{"formula": "HfSrO3", "sg": "Pnma, orthorhombic", "case": "(100) face, thickness t = 11.6 Å", "xc": "r²SCAN+D3(BJ)-ATM", "ionization potential [eV]": 6.1}
{"formula": "GaN", "case": "(10-10) face, thickness t = 11.2 Å", "xc": "revPBE", "ionization potential [eV]": 5.4, "experiment": "GaN (P63mc): ionisation energy = 7.5 eV (p-type; sum of electron affinity and band gap)"}
{"formula": "hexagonal-diamond Ge", "sg": "P6_3/mmc, hexagonal", "case": "(10-10) face, H-terminated 10.4 Å slab", "xc": "rSCAN", "ionization potential [eV]": 4.5}
{"formula": "ordered AlP0.75As0.25", "sg": "Cm, monoclinic", "case": "(010) face, thickness t = 5.9 Å", "xc": "GGA-PBE", "ionization potential [eV]": 5.5}